Computed values

We ran HSE06 without dispersion (on r2SCAN+rVV10's structures) on LiI·H2O (space group Pmma, no. 51) (scheme: MBD-FI, parts: layers) and found that its HSE06 exfoliation energy without dispersion correction is 18.1 meV/Å².

We ran HSE06 without dispersion (on r2SCAN+rVV10's structures) on Nb3Te4Se2 (space group C2/m, no. 12) (scheme: MBD-FI, parts: layers) and found that its HSE06 exfoliation energy without dispersion correction is 3.5 meV/Å².

We ran HSE06 without dispersion (on r2SCAN+D4's structures) on Ta2Se (space group P4/nmm, no. 129) (scheme: MBD-FI, parts: layers) and found that its HSE06 exfoliation energy without dispersion correction is 1.7 meV/Å².

We ran HSE06 without dispersion (on r2SCAN+rVV10's structures) on In2SiS3 (space group P-1) (scheme: MBD-FI, parts: layers) and found that its HSE06 exfoliation energy without dispersion correction is 2.8 meV/Å².